Computed values

We ran r2SCAN meta-GGA on a-Al₀.₉Ge₀.₁O₁.₅₅ in contact with Ge (remark: a learned potential made the glass; this method failed its lab check) and found that its mass density of the insulator is 3.108 g/cm³ and its insulator ε∞ is 2.696.
We ran r²SCAN + SOC on PdMgTeO₆ (space group P3̄1c) and found that its intrinsic conductivity per unit relaxation time (σ/τ) at T = 900 K is 5.7e-05 ×10¹⁸ per Ω m s.
When a substitutional nickel impurity at the germanium site (Ni(Ge)) in Ca₄GeN₄ (space group P2₁/c) is calculated with HSE06 hybrid DFT, the (3+/2+) triple donor level above the valence band is 0.31 eV, the (3+/2+) triple donor level below the conduction band is 2.14 eV and the (2+/0) transition level above the valence band is 1.08 eV.
We ran r²SCAN + SOC on SnBS₃ (space group P2₁/c) and found that its carrier concentration n = p in the undoped material at 900 K is 2.1e+15 per cm³.
When the 197Au Mössbauer spectrum of Au₄Ag₄Cu (space group I4/mmm) is calculated with r2SCAN meta-GGA, the gold quadrupole splitting Δ is 0.18 mm/s, the principal EFG component Vzz at the Au site is 1.67 ×10²¹ V/m² and the asymmetry parameter of the electric field gradient at Au is 0.51.
When interstitial B in MgB2C2 (space group Cmce) is calculated with r²SCAN with HSE06 band edges (remark: further charges may be stable), the (−/2−) double acceptor level above the valence band is 1.75 eV and the (−/2−) double acceptor level below the conduction band is 0.14 eV.
When C₅H₉AuBr₃N (space group Pnma) is calculated with r²SCAN+rVV10, the asymmetry parameter of the electric field gradient at N is 0.08, the principal EFG component Vzz at the Au site is -21.5 ×10²¹ V/m² and the asymmetry parameter of the electric field gradient at Au is 0.46.
We ran r²SCAN + SOC on Ru₄CrTi₅ (space group P4/mmm) and found that its anisotropy constant K is -0.035 MJ/m³ and its anisotropy energy E_ani is -0.031 meV per magnetic atom.
When a native oxygen interstitial (Oᵢ) in SnSr₂O₄ (space group Cmce) is calculated with r²SCAN with HSE06 band edges (remark: further charges may be stable), the unpaired electron count at charge +2 is 0.00.
When FeHgBr₄ (space group P4̄2c) is calculated with r²SCAN+U+rVV10, the principal EFG component Vzz at the Hg site is -0.99 ×10²¹ V/m², the asymmetry parameter of the electric field gradient at Hg is 0.00, the absolute value of the nuclear quadrupole coupling constant of mercury is 9.24 MHz and the highest zero-field quadrupole resonance frequency of the Hg nuclei is 4.62 MHz.
We ran r2SCAN meta-GGA on Ba3Mg2In2 (space group Pbcm) and found that its principal EFG component Vzz at the Mg site is 1.87 ×10²¹ V/m², its asymmetry parameter of the electric field gradient at Mg is 0.29, its absolute value of the nuclear quadrupole coupling constant of magnesium is 9.02 MHz and its highest zero-field quadrupole resonance frequency of the Mg nuclei is 2.66 MHz.
We ran r2SCAN meta-GGA on NbGaSr₂O₆ (space group I4/m) (at 300 K) and found that its frequency below which phonons contribute 50% of κL in 100 nm grains is 177 cm^-1 and its frequency below which phonons contribute 90% of κL in 100 nm grains is 384 cm^-1.
We ran r2SCAN meta-GGA on the 197Au Mössbauer spectrum of Au₄PdMg₃ (space group P4/mmm) and found that its gold quadrupole splitting Δ is -1.03 mm/s, its principal EFG component Vzz at the Au site is -9.69 ×10²¹ V/m² and its asymmetry parameter of the electric field gradient at Au is 0.01.
We ran r²SCAN + SOC on beta-Al₉Mn₃Si and found that its anisotropy constant K is -0.22 MJ/m³ and its anisotropy energy E_ani is -0.084 meV per magnetic atom.
When MgS₂O₆F₂ (space group P3̄) (at 300 K) is calculated with r²SCAN+rVV10, the κ_lat is 2.4 W m-1 K-1, the isotopically pure lattice thermal conductivity is 2.4 W m-1 K-1, the lattice thermal conductivity at a crystallite size of 100 nm is 2.0 W m-1 K-1, the lattice thermal diffusivity (D_lat) is 1.2 mm²/s and the heat-capacity-weighted anharmonic phonon linewidth as a percentage of frequency is 2.5.
We ran r²SCAN+rVV10 on Ba8RhN2 (space group C2/m) and found that its principal EFG component Vzz at the Rh site is -2.82 ×10²¹ V/m², its asymmetry parameter of the electric field gradient at Rh is 0.38, its principal EFG component Vzz at the N site is -0.82 ×10²¹ V/m², its asymmetry parameter of the electric field gradient at N is 0.73, its absolute value of the nuclear quadrupole coupling constant of nitrogen is 0.405 MHz and its highest zero-field quadrupole resonance frequency of the N nuclei is 0.378 MHz.
We ran r²SCAN+rVV10 on AuTe2S (space group P-1) and found that its principal EFG component Vzz at the Au site is -24.2 ×10²¹ V/m², its asymmetry parameter of the electric field gradient at Au is 0.65, its absolute value of the nuclear quadrupole coupling constant of gold is 320 MHz and its highest zero-field quadrupole resonance frequency of the Au nuclei is 171 MHz.
When NdN (100) on PbSe (110) is calculated with r²SCAN+rVV10 with HSE06 band edges (remark: 4f levels left out; this method missed its lab check), the valence band offset Ev(NdN) − Ev(PbSe) is -0.23 eV and the conduction band offset Ec(NdN) − Ec(PbSe) is 0.14 eV.
When Zn₅LaSr₄ (space group P4/mmm) is calculated with r2SCAN meta-GGA, the TC is 37 K, the MFA critical temperature Tc is 81 K and the Weiss constant θ is 81 K.
When holes in Nd2O2(O2) (space group C2/m) is calculated with HSE06 hybrid DFT, the S at carrier concentration 1e+18 cm⁻³ and T = 900 K is 823 uV/K, the S at carrier concentration 1e+19 cm⁻³ and T = 900 K is 624 uV/K, the S at carrier concentration 1e+20 cm⁻³ and T = 900 K is 427 uV/K and the S at carrier concentration 1e+21 cm⁻³ and T = 900 K is 237 uV/K.
When Pt₂PdLa₄ (space group C2/m) is calculated with r2SCAN meta-GGA, the principal EFG component Vzz at the Pt site is -26.5 ×10²¹ V/m² and the asymmetry parameter of the electric field gradient at Pt is 0.36.
When Al₈Cr₄Sc (space group I4/mmm) is calculated with r²SCAN + SOC, the Cr orbital moment for magnetization along the c axis is -0.004 Bohr magnetons and the orbital moment per Cr atom (M ∥ a) is -0.007 Bohr magnetons.
We ran r2SCAN meta-GGA on the 197Au Mössbauer spectrum of Pd4Pt2Au (space group C2/m) and found that its gold quadrupole splitting Δ is -0.13 mm/s, its principal EFG component Vzz at the Au site is -1.10 ×10²¹ V/m² and its asymmetry parameter of the electric field gradient at Au is 0.88.
When LiPbC₂O₆ (space group R3̄) is calculated with r2SCAN meta-GGA, the atomic volume is 11 Å³/atom.
We ran r²SCAN+rVV10 on BaRhPtBi2 (space group P21/m) and found that its principal EFG component Vzz at the Pt site is 2.91 ×10²¹ V/m² and its asymmetry parameter of the electric field gradient at Pt is 0.23.
We ran r2SCAN meta-GGA on IrPS (space group Pca2₁) and found that its principal EFG component Vzz at the Ir site is -3.78 ×10²¹ V/m², its asymmetry parameter of the electric field gradient at Ir is 0.53, its absolute value of the nuclear quadrupole coupling constant of iridium is 74.6 MHz and its highest zero-field quadrupole resonance frequency of the Ir nuclei is 39.0 MHz.
We ran r²SCAN+rVV10 on MnMgTe₂ (space group P4̄m2) and found that its √⟨u²⟩ per Cartesian component for Mg at 0 K is 0.064 Å, its √⟨u²⟩ per Cartesian component for Mn at 0 K is 0.054 Å and its √⟨u²⟩ per Cartesian component for Te at 0 K is 0.045 Å.
When Co₃Fe₂ (space group C2/m) is calculated with r²SCAN + SOC, the orbital magnetic moment of iron with spins along [203] is 0.053 Bohr magnetons and the μ_orb of Fe (spins ∥ b) is 0.053 Bohr magnetons.
We ran r²SCAN + SOC on mobile holes (h⁺) in hexagonal Sb₂Te (space group P3̄m1) (remark: The undoped crystal's own electrons and holes change the coefficient by 10 μV/K or more up to 10¹⁹ per cm³ at 300 K, up to 10²⁰ at 600 K and up to 10²⁰ at 900 K, and the second set's often at heavier doping and lower temperature too. Those values, of which some even have their sign reversed, hang on the gap, and on giving electrons and holes the same relaxation time. r2SCAN can close a real gap) and found that its maximum power factor divided by relaxation time at 900 K is 29 ×10¹⁰ W/(m K² s).
We ran r2SCAN meta-GGA on IrRhMg₄Si₂ (space group P6̄m2) and found that its principal EFG component Vzz at the Ir site is -2.27 ×10²¹ V/m², its asymmetry parameter of the electric field gradient at Ir is 0.00, its absolute value of the nuclear quadrupole coupling constant of iridium is 44.8 MHz and its highest zero-field quadrupole resonance frequency of the Ir nuclei is 22.4 MHz.
We ran r2SCAN meta-GGA on Ir₂VTi₃ (space group P3̄m1) and found that its principal EFG component Vzz at the Ir site is 1.63 ×10²¹ V/m² and its asymmetry parameter of the electric field gradient at Ir is 0.00.
When AuAgZrHf (space group P4mm) is calculated with r2SCAN meta-GGA, the absolute value of the nuclear quadrupole coupling constant of gold is 251 MHz and the highest zero-field quadrupole resonance frequency of the Au nuclei is 126 MHz.